DFT-LDA run on rhombohedral cesium hexafluoroosmate(V) [R-3m] finished: largest spin moment on one atom = 2.018 μB, elastic constant C11 = 83.05 GPa, elastic constant C12 = 38.45 GPa, elastic constant C13 = 18.24 GPa, elastic constant C33 = 79.45 GPa, elastic constant C44 = -4.19 GPa
SCAN+rVV10 run on cubic PbZrS3 [Pm-3m] finished: calculated smallest direct gap = 1.080 eV